Relaxed structures from a DFT study of P on Ir's site at the 1/2⟨110⟩ 60° dislocation in Ir (Fm-3m)

They can include metastable forms and reference structures, such as a clean host or a free molecule. Learned potentials proposed many of the starting structures, and made any amorphous part.

The defect in the dipole's cell (Ir629P), relaxed in PBEsol with the first 426 atoms held:
630
Lattice="41.2196 0 -0.6772 1.2199 26.5685 0.7014 0 0 8.1259" pbc="T T T"
Ir 34.02 0.874 -0.262
Ir 29.19 1.041 -0.292
Ir 24.336 1.26 -0.314
Ir 38.848 0.854 -0.192
Ir 35.643 3.057 -0.193
Ir 30.854 3.17 -0.224
Ir 26.027 3.374 -0.24
Ir 32.51 5.323 -0.163
Ir 27.737 5.492 -0.171
Ir 22.82 5.698 -0.175
Ir 40.429 3.069 -0.131
Ir 37.247 5.254 -0.142
Ir 29.502 7.641 -0.119
Ir 24.94 7.872 -0.109
Ir 20.484 8.04 -0.073
Ir 26.536 10.019 -0.053
Ir 16.011 7.983 0.024
Ir 21.998 10.23 -0.01
Ir 23.564 12.403 0.025
Ir 17.475 10.246 0.074
Ir 19.005 12.484 0.07
Ir 25.146 14.57 0.064
Ir 15.953 14.682 0.139
Ir 20.551 14.695 0.09
Ir 22.118 16.889 0.12
Ir 12.946 10.178 0.213
Ir 14.444 12.432 0.158
Ir 11.351 14.57 0.23
Ir 23.715 19.074 0.159
Ir 25.382 21.24 0.206
Ir 11.497 7.925 0.259
Ir 9.859 12.287 0.304
Ir 27.056 23.379 0.269
Ir 28.732 25.497 0.338
Ir 23.893 25.694 0.313
Ir 8.376 9.992 0.387
Ir 5.27 12.09 0.448
Ir 6.76 14.384 0.36
Ir 2.274 7.549 0.544
Ir 6.922 7.704 0.468
Ir 3.773 9.811 0.503
Ir 2.463 0.949 0.604
Ir 3.997 3.19 0.607
Ir 0.762 5.301 0.563
Ir 5.506 5.436 0.586
Ir 7.292 1.122 0.678
Ir 8.803 3.365 0.669
Ir 10.305 5.602 0.677
Ir 12.145 1.304 0.775
Ir 17.028 1.386 0.948
Ir 13.699 3.519 0.879
Ir 21.9 1.357 1.022
Ir 18.641 3.585 1.041
Ir 36.431 0.846 1.119
Ir 31.609 0.943 1.074
Ir 26.766 1.15 1.052
Ir 33.252 3.097 1.143
Ir 28.447 3.265 1.122
Ir 23.597 3.489 1.104
Ir 15.245 5.711 1.092
Ir 38.034 3.048 1.187
Ir 34.88 5.274 1.2
Ir 39.614 5.263 1.228
Ir 30.131 5.398 1.186
Ir 25.317 5.599 1.183
Ir 20.22 5.746 1.175
Ir 27.206 7.746 1.238
Ir 18.258 8.008 1.315
Ir 22.705 7.995 1.259
Ir 24.265 10.141 1.319
Ir 2.131 25.277 1.271
Ir 19.733 10.259 1.379
Ir 25.842 12.299 1.363
Ir 21.284 12.469 1.398
Ir 22.851 14.649 1.43
Ir 5.482 23.209 1.39
Ir 6.988 25.452 1.382
Ir 13.752 7.978 1.495
Ir 15.216 10.219 1.49
Ir 16.726 12.467 1.462
Ir 13.652 14.636 1.533
Ir 18.251 14.704 1.465
Ir 24.428 16.827 1.468
Ir 15.171 16.891 1.512
Ir 19.802 16.921 1.481
Ir 12.038 19.034 1.535
Ir 16.707 19.131 1.51
Ir 21.382 19.122 1.511
Ir 8.789 21.141 1.481
Ir 13.537 21.285 1.504
Ir 18.272 21.353 1.531
Ir 10.291 23.387 1.456
Ir 15.081 23.522 1.514
Ir 11.82 25.629 1.454
Ir 12.154 12.372 1.579
Ir 9.054 14.484 1.645
Ir 10.546 16.768 1.584
Ir 7.398 18.868 1.626
Ir 23.007 21.306 1.554
Ir 24.653 23.467 1.613
Ir 19.867 23.557 1.579
Ir 16.652 25.742 1.564
Ir 21.483 25.749 1.647
Ir 9.222 7.81 1.74
Ir 10.664 10.097 1.656
Ir 7.565 12.187 1.735
Ir 5.95 16.577 1.71
Ir 26.309 25.604 1.682
Ir 6.079 9.893 1.807
Ir 0.049 0.886 1.904
Ir 1.602 3.119 1.934
Ir 3.131 5.362 1.928
Ir 4.603 7.618 1.871
Ir 4.875 1.031 1.997
Ir 6.399 3.274 1.99
Ir 7.892 5.521 1.958
Ir 9.719 1.218 2.072
Ir 11.224 3.461 2.081
Ir 14.583 1.353 2.225
Ir 19.468 1.397 2.347
Ir 16.165 3.555 2.34
Ir 12.782 5.647 2.277
Ir 34.02 0.874 2.447
Ir 29.19 1.041 2.416
Ir 24.336 1.26 2.395
Ir 21.138 3.581 2.435
Ir 38.848 0.854 2.517
Ir 35.643 3.057 2.515
Ir 30.854 3.17 2.485
Ir 26.027 3.374 2.469
Ir 32.51 5.323 2.546
Ir 27.737 5.492 2.538
Ir 17.706 5.741 2.507
Ir 22.82 5.698 2.534
Ir 40.429 3.069 2.577
Ir 37.247 5.254 2.567
Ir 29.502 7.641 2.589
Ir 24.94 7.872 2.6
Ir 20.484 8.04 2.636
Ir 16.011 7.983 2.732
Ir 26.536 10.019 2.656
Ir 21.998 10.23 2.698
Ir 23.564 12.403 2.733
Ir 4.559 25.355 2.693
Ir 17.475 10.246 2.783
Ir 19.005 12.484 2.778
Ir 25.146 14.57 2.772
Ir 15.953 14.682 2.848
Ir 20.551 14.695 2.799
Ir 17.486 16.921 2.847
Ir 22.118 16.889 2.828
Ir 6.395 21.055 2.807
Ir 11.166 21.22 2.848
Ir 7.888 23.301 2.78
Ir 12.688 23.464 2.837
Ir 9.407 25.544 2.772
Ir 12.946 10.178 2.922
Ir 14.444 12.432 2.867
Ir 11.351 14.57 2.938
Ir 12.857 16.839 2.896
Ir 9.711 18.96 2.923
Ir 14.371 19.093 2.871
Ir 19.045 19.142 2.863
Ir 23.715 19.074 2.867
Ir 25.382 21.24 2.915
Ir 15.905 21.333 2.87
Ir 20.639 21.343 2.898
Ir 17.475 23.554 2.904
Ir 14.233 25.7 2.857
Ir 11.497 7.925 2.968
Ir 9.859 12.287 3.013
Ir 8.244 16.68 2.993
Ir 27.056 23.379 2.977
Ir 22.258 23.529 2.953
Ir 28.732 25.497 3.046
Ir 23.893 25.694 3.022
Ir 19.07 25.762 2.969
Ir 8.376 9.992 3.096
Ir 6.76 14.384 3.069
Ir 6.922 7.704 3.177
Ir 3.773 9.811 3.212
Ir 5.27 12.09 3.156
Ir 2.463 0.949 3.312
Ir 3.997 3.19 3.316
Ir 0.762 5.301 3.272
Ir 5.506 5.436 3.295
Ir 2.274 7.549 3.253
Ir 7.292 1.122 3.386
Ir 8.803 3.365 3.377
Ir 10.305 5.602 3.386
Ir 12.145 1.304 3.484
Ir 13.699 3.519 3.587
Ir 17.028 1.386 3.657
Ir 21.9 1.357 3.731
Ir 18.641 3.585 3.749
Ir 36.431 0.846 3.828
Ir 31.609 0.943 3.783
Ir 26.766 1.15 3.761
Ir 28.447 3.265 3.831
Ir 23.597 3.489 3.813
Ir 15.245 5.711 3.801
Ir 38.034 3.048 3.895
Ir 33.252 3.097 3.852
Ir 34.88 5.274 3.908
Ir 39.614 5.263 3.937
Ir 30.131 5.398 3.894
Ir 25.317 5.599 3.892
Ir 20.22 5.746 3.883
Ir 27.206 7.746 3.947
Ir 18.258 8.008 4.023
Ir 22.705 7.995 3.968
Ir 24.265 10.141 4.028
Ir 2.131 25.277 3.98
Ir 19.733 10.259 4.088
Ir 25.842 12.299 4.071
Ir 21.284 12.469 4.106
Ir 22.851 14.649 4.139
Ir 5.482 23.209 4.098
Ir 6.988 25.452 4.091
Ir 13.752 7.978 4.203
Ir 15.216 10.219 4.199
Ir 16.726 12.467 4.17
Ir 13.652 14.636 4.241
Ir 18.251 14.704 4.174
Ir 24.428 16.827 4.177
Ir 15.171 16.891 4.221
Ir 19.802 16.921 4.19
Ir 12.038 19.034 4.244
Ir 16.707 19.132 4.218
Ir 21.382 19.122 4.219
Ir 8.789 21.141 4.19
Ir 13.537 21.285 4.213
Ir 18.272 21.353 4.239
Ir 10.291 23.387 4.164
Ir 15.081 23.522 4.222
Ir 11.82 25.629 4.163
Ir 12.154 12.372 4.288
Ir 10.546 16.768 4.292
Ir 7.398 18.868 4.335
Ir 23.007 21.306 4.263
Ir 24.653 23.467 4.322
Ir 19.867 23.557 4.287
Ir 16.652 25.742 4.273
Ir 9.222 7.81 4.449
Ir 10.664 10.097 4.365
Ir 7.565 12.187 4.444
Ir 9.054 14.484 4.353
Ir 5.95 16.577 4.419
Ir 26.309 25.604 4.39
Ir 21.483 25.749 4.355
Ir 6.079 9.893 4.516
Ir 0.049 0.886 4.613
Ir 1.602 3.119 4.642
Ir 3.131 5.362 4.637
Ir 4.603 7.618 4.579
Ir 4.875 1.031 4.705
Ir 6.399 3.274 4.699
Ir 7.892 5.521 4.667
Ir 9.719 1.218 4.78
Ir 11.224 3.461 4.79
Ir 14.583 1.353 4.933
Ir 16.165 3.555 5.048
Ir 12.782 5.647 4.985
Ir 29.19 1.041 5.125
Ir 24.336 1.26 5.103
Ir 19.468 1.397 5.056
Ir 21.138 3.581 5.144
Ir 34.02 0.874 5.156
Ir 38.848 0.854 5.226
Ir 35.643 3.057 5.224
Ir 30.854 3.17 5.194
Ir 26.027 3.374 5.178
Ir 27.737 5.492 5.246
Ir 17.706 5.741 5.216
Ir 22.82 5.698 5.243
Ir 40.429 3.069 5.286
Ir 32.51 5.323 5.254
Ir 37.247 5.254 5.275
Ir 29.502 7.641 5.298
Ir 24.94 7.872 5.308
Ir 20.484 8.04 5.344
Ir 16.011 7.983 5.441
Ir 26.536 10.019 5.365
Ir 21.998 10.23 5.407
Ir 23.564 12.403 5.442
Ir 4.559 25.355 5.402
Ir 17.475 10.246 5.492
Ir 19.005 12.484 5.487
Ir 25.146 14.57 5.481
Ir 20.551 14.695 5.508
Ir 22.118 16.889 5.537
Ir 6.395 21.055 5.516
Ir 7.888 23.301 5.489
Ir 12.688 23.464 5.546
Ir 9.407 25.544 5.481
Ir 12.946 10.178 5.63
Ir 14.444 12.432 5.576
Ir 11.351 14.57 5.647
Ir 15.953 14.682 5.556
Ir 12.857 16.839 5.605
Ir 17.486 16.921 5.556
Ir 9.711 18.96 5.631
Ir 14.371 19.093 5.58
Ir 19.045 19.142 5.572
Ir 23.715 19.074 5.576
Ir 11.166 21.22 5.557
Ir 25.382 21.24 5.623
Ir 15.905 21.333 5.579
Ir 20.639 21.343 5.607
Ir 17.475 23.554 5.613
Ir 14.233 25.7 5.565
Ir 11.497 7.925 5.676
Ir 9.859 12.287 5.722
Ir 8.244 16.68 5.702
Ir 27.056 23.379 5.686
Ir 22.258 23.529 5.662
Ir 23.893 25.694 5.73
Ir 19.07 25.762 5.678
Ir 8.376 9.992 5.804
Ir 6.76 14.384 5.778
Ir 28.732 25.497 5.755
Ir 6.922 7.704 5.885
Ir 3.773 9.811 5.921
Ir 5.27 12.09 5.865
Ir 2.463 0.949 6.021
Ir 3.997 3.19 6.024
Ir 0.762 5.301 5.981
Ir 5.506 5.436 6.003
Ir 2.274 7.549 5.961
Ir 7.292 1.122 6.095
Ir 8.803 3.365 6.086
Ir 10.305 5.602 6.094
Ir 12.145 1.304 6.192
Ir 13.699 3.519 6.296
Ir 17.028 1.386 6.366
Ir 21.9 1.357 6.439
Ir 36.431 0.846 6.537
Ir 31.609 0.943 6.492
Ir 26.766 1.15 6.47
Ir 28.447 3.265 6.539
Ir 23.597 3.489 6.521
Ir 18.641 3.585 6.458
Ir 15.245 5.711 6.509
Ir 38.034 3.048 6.604
Ir 33.252 3.097 6.561
Ir 34.88 5.274 6.617
Ir 39.614 5.263 6.645
Ir 30.131 5.398 6.603
Ir 25.317 5.599 6.6
Ir 20.22 5.746 6.592
Ir 27.206 7.746 6.655
Ir 18.258 8.008 6.732
Ir 22.705 7.995 6.677
Ir 24.265 10.141 6.737
Ir 2.131 25.277 6.689
Ir 19.733 10.259 6.796
Ir 25.842 12.299 6.78
Ir 21.284 12.469 6.815
Ir 22.851 14.649 6.848
Ir 5.482 23.209 6.807
Ir 6.988 25.452 6.799
Ir 13.752 7.978 6.912
Ir 15.216 10.219 6.908
Ir 16.726 12.467 6.879
Ir 18.251 14.704 6.882
Ir 24.428 16.827 6.886
Ir 15.171 16.891 6.929
Ir 19.802 16.921 6.899
Ir 16.707 19.132 6.927
Ir 21.382 19.122 6.928
Ir 8.789 21.141 6.899
Ir 13.537 21.285 6.922
Ir 18.272 21.353 6.948
Ir 10.291 23.387 6.873
Ir 15.081 23.522 6.931
Ir 11.82 25.629 6.871
Ir 12.154 12.372 6.997
Ir 13.652 14.636 6.95
Ir 10.546 16.768 7.001
Ir 7.398 18.868 7.043
Ir 12.038 19.034 6.952
Ir 23.007 21.306 6.971
Ir 24.653 23.467 7.03
Ir 19.867 23.557 6.996
Ir 16.652 25.742 6.982
Ir 10.664 10.097 7.074
Ir 9.054 14.484 7.062
Ir 5.95 16.577 7.128
Ir 26.309 25.604 7.099
Ir 21.483 25.749 7.064
Ir 9.222 7.81 7.158
Ir 6.079 9.893 7.224
Ir 7.565 12.187 7.153
Ir 0.049 0.886 7.322
Ir 3.131 5.362 7.346
Ir 4.603 7.618 7.288
Ir 4.875 1.031 7.414
Ir 1.602 3.119 7.351
Ir 6.399 3.274 7.407
Ir 7.892 5.521 7.376
Ir 9.719 1.218 7.489
Ir 11.224 3.461 7.498
Ir 14.583 1.353 7.642
Ir 12.782 5.647 7.694
Ir 19.468 1.397 7.765
Ir 16.165 3.555 7.757
Ir 21.138 3.581 7.852
Ir 17.706 5.741 7.925
Ir 4.559 25.355 8.11
Ir 6.395 21.055 8.225
Ir 7.888 23.301 8.198
Ir 9.407 25.544 8.19
Ir 12.857 16.839 8.313
Ir 17.486 16.921 8.265
Ir 9.711 18.96 8.34
Ir 14.371 19.093 8.289
Ir 19.045 19.142 8.28
Ir 11.166 21.22 8.266
Ir 15.905 21.333 8.287
Ir 20.639 21.343 8.316
Ir 12.688 23.464 8.254
Ir 17.475 23.554 8.321
Ir 14.233 25.7 8.274
Ir 8.244 16.68 8.411
Ir 22.258 23.529 8.371
Ir 19.07 25.762 8.387
Ir 34.147 7.497 -0.12
Ir 38.822 7.467 -0.117
Ir 35.733 9.691 -0.088
Ir 40.366 9.702 -0.114
Ir 31.118 9.817 -0.073
Ir 37.288 11.897 -0.07
Ir 38.805 14.133 -0.065
Ir 40.323 16.378 -0.079
Ir 41.799 18.622 -0.06
Ir 32.693 11.977 -0.035
Ir 28.118 12.181 -0.007
Ir 34.279 14.135 -0.009
Ir 29.711 14.348 0.035
Ir 31.294 16.502 0.085
Ir 26.73 16.739 0.108
Ir 32.862 18.637 0.138
Ir 37.334 18.629 0.103
Ir 28.341 18.901 0.161
Ir 35.225 20.891 0.23
Ir 30.181 21.045 0.213
P 35.798 16.737 0.275
Ir 40.241 20.884 0.271
Ir 36.838 23.024 0.343
Ir 31.899 23.155 0.29
Ir 3.659 16.477 0.445
Ir 38.467 25.216 0.428
Ir 33.595 25.282 0.369
Ir 0.669 11.953 0.55
Ir 2.167 14.211 0.514
Ir 41.785 23.074 0.468
Ir 36.484 7.467 1.237
Ir 41.159 7.496 1.233
Ir 31.817 7.556 1.233
Ir 41.093 14.162 1.249
Ir 33.419 9.728 1.275
Ir 38.051 9.676 1.254
Ir 28.818 9.904 1.288
Ir 34.991 11.913 1.304
Ir 39.587 11.914 1.259
Ir 30.401 12.073 1.334
Ir 36.532 14.112 1.304
Ir 38.011 16.34 1.281
Ir 3.972 20.984 1.346
Ir 31.989 14.239 1.372
Ir 27.432 14.465 1.406
Ir 33.592 16.382 1.383
Ir 39.548 18.617 1.398
Ir 29.016 16.629 1.453
Ir 35.051 18.641 1.519
Ir 30.62 18.779 1.51
Ir 26.038 18.999 1.515
Ir 32.645 20.929 1.571
Ir 37.773 20.871 1.594
Ir 27.771 21.151 1.567
Ir 29.473 23.272 1.633
Ir 39.325 23.044 1.743
Ir 34.345 23.051 1.665
Ir 36.028 25.222 1.746
Ir 31.161 25.384 1.705
Ir 4.463 14.287 1.793
Ir 2.835 18.653 1.849
Ir 40.912 25.243 1.847
Ir 1.461 9.748 1.894
Ir 2.97 12.012 1.859
Ir 1.377 16.41 1.882
Ir 1.479 20.936 2.428
Ir 34.147 7.497 2.589
Ir 38.822 7.468 2.594
Ir 35.732 9.684 2.621
Ir 40.366 9.702 2.595
Ir 31.113 9.808 2.636
Ir 37.29 11.898 2.635
Ir 38.812 14.138 2.645
Ir 40.316 16.377 2.615
Ir 41.802 18.628 2.649
Ir 32.693 11.98 2.673
Ir 28.118 12.181 2.701
Ir 34.271 14.149 2.698
Ir 29.711 14.347 2.743
Ir 3.046 23.115 2.667
Ir 35.814 16.351 2.75
Ir 31.291 16.506 2.789
Ir 26.732 16.739 2.819
Ir 37.305 18.587 2.803
Ir 32.849 18.642 2.868
Ir 28.342 18.901 2.87
Ir 30.181 21.045 2.922
Ir 35.277 20.916 2.969
Ir 40.24 20.88 2.984
Ir 31.902 23.153 2.998
Ir 5.104 18.754 3.078
Ir 36.862 23.042 3.057
Ir 38.473 25.222 3.137
Ir 33.594 25.281 3.077
Ir 2.167 14.212 3.221
Ir 3.657 16.477 3.154
Ir 41.781 23.073 3.177
Ir 0.668 11.953 3.257
Ir 36.485 7.466 3.945
Ir 41.159 7.497 3.942
Ir 31.818 7.557 3.942
Ir 33.42 9.734 3.983
Ir 38.046 9.697 3.963
Ir 28.818 9.904 3.998
Ir 34.994 11.92 4.012
Ir 39.591 11.917 3.966
Ir 30.402 12.073 4.042
Ir 36.543 14.126 4.036
Ir 41.098 14.157 3.955
Ir 38.075 16.35 4.04
Ir 31.989 14.24 4.082
Ir 27.433 14.467 4.114
Ir 33.56 16.403 4.121
Ir 39.545 18.607 4.1
Ir 3.971 20.983 4.055
Ir 29.037 16.627 4.167
Ir 35.075 18.597 4.201
Ir 30.618 18.785 4.224
Ir 26.037 19.001 4.224
Ir 32.653 20.935 4.28
Ir 37.77 20.865 4.301
Ir 27.771 21.151 4.275
Ir 29.472 23.272 4.341
Ir 34.352 23.054 4.374
Ir 31.16 25.384 4.413
Ir 4.462 14.287 4.501
Ir 39.32 23.045 4.452
Ir 36.027 25.225 4.455
Ir 1.461 9.748 4.602
Ir 2.971 12.011 4.567
Ir 1.357 16.411 4.595
Ir 2.837 18.65 4.556
Ir 40.909 25.241 4.556
Ir 1.479 20.935 5.135
Ir 34.148 7.497 5.297
Ir 38.821 7.469 5.298
Ir 35.733 9.686 5.329
Ir 40.366 9.702 5.302
Ir 31.113 9.808 5.342
Ir 37.293 11.89 5.341
Ir 40.328 16.376 5.344
Ir 32.693 11.98 5.383
Ir 28.118 12.181 5.41
Ir 38.819 14.13 5.351
Ir 34.271 14.156 5.422
Ir 35.826 16.341 5.443
Ir 41.798 18.628 5.361
Ir 3.048 23.114 5.376
Ir 29.71 14.347 5.454
Ir 31.305 16.504 5.514
Ir 26.732 16.738 5.522
Ir 37.305 18.571 5.51
Ir 32.868 18.641 5.57
Ir 28.339 18.901 5.579
Ir 30.18 21.045 5.632
Ir 35.219 20.882 5.662
Ir 40.239 20.884 5.69
Ir 31.901 23.155 5.705
Ir 5.103 18.753 5.786
Ir 36.829 23.032 5.758
Ir 38.463 25.214 5.848
Ir 33.594 25.283 5.784
Ir 2.167 14.211 5.93
Ir 3.655 16.476 5.858
Ir 41.785 23.072 5.887
Ir 0.668 11.953 5.968
Ir 36.484 7.466 6.654
Ir 41.158 7.497 6.65
Ir 31.817 7.556 6.651
Ir 33.419 9.73 6.69
Ir 38.05 9.678 6.674
Ir 28.818 9.903 6.707
Ir 34.993 11.916 6.72
Ir 39.587 11.913 6.678
Ir 30.399 12.07 6.749
Ir 36.544 14.102 6.73
Ir 41.097 14.16 6.667
Ir 38.045 16.34 6.747
Ir 31.988 14.232 6.793
Ir 27.432 14.465 6.823
Ir 33.597 16.369 6.848
Ir 39.542 18.622 6.813
Ir 3.972 20.984 6.763
Ir 29.015 16.63 6.872
Ir 35.096 18.529 6.91
Ir 30.62 18.779 6.927
Ir 26.036 19 6.933
Ir 32.659 20.936 6.989
Ir 37.766 20.876 6.993
Ir 27.773 21.151 6.983
Ir 29.475 23.272 7.05
Ir 34.344 23.057 7.084
Ir 31.161 25.385 7.122
Ir 4.462 14.288 7.21
Ir 39.325 23.043 7.161
Ir 36.027 25.223 7.165
Ir 1.46 9.748 7.31
Ir 2.97 12.012 7.275
Ir 1.379 16.409 7.303
Ir 2.836 18.652 7.265
Ir 40.911 25.242 7.264
Ir 1.483 20.935 7.846
Ir 3.049 23.115 8.084
Ir 5.103 18.754 8.495
